compound  space group  method  result
cubic ReFr<sub>2</sub>I<sub>6</sub>  Fm-3m  r2SCAN+rVV10  mean spins with what they induce (Re) 3 μB
monoclinic MnK<sub>2</sub>Br<sub>6</sub>  P2<sub>1</sub>/c  r2SCAN+U+rVV10  mean spins with what they induce (Mn) 3 μB
MgNiO2  P4/mmm  r2SCAN  mean spins with what they induce (Ni) 1.81 μB
hexagonal FeInO3  P63/mmc  r2SCAN  mean spins with what they induce (Fe) 4.72 μB
Fr3CoF7  Pbam  r2SCAN+U  mean spins with what they induce (Co) 1 μB
monoclinic AlNiNa<sub>2</sub>O<sub>4</sub>  P2/m  r2SCAN+U  mean spins with what they induce (Ni) 1 μB
monoclinic MnSrGe<sub>2</sub>O<sub>6</sub>  C2/c  r2SCAN+U  mean spins with what they induce (Mn) 5 μB
cubic ZnCu<sub>6</sub>O<sub>8</sub>  Fm-3m  r2SCAN  mean spins with what they induce (Cu) 0.54 μB